Compound	System	Theory	Remark	Core-level C 1s binding-energy shift (relative to C bonded to O and 2 C in gaseous acetone) [eV]	Initial-state part of the C 1s shift (relative to C bonded to O and 2 C in gaseous acetone) [eV]	Final-state (screening) part of the C 1s shift (relative to C bonded to O and 2 C in gaseous acetone) [eV]
amorphous SiO2 with 4.1 Si-CH3 groups/nm²	C atom (in C3H6O; bonded to O and 2 C, and to C of the surface) of reacted acetone (turned into C4H9O (with CH3 from the slab, on Si)), adsorbed at an areal density of 0.69/nm²	r²SCAN ΔSCF on r²SCAN+rVV10 geometries	not checked against measurements; one small patch, and a learned potential made the glass; other products may be lower	-1.78	-0.44	-1.34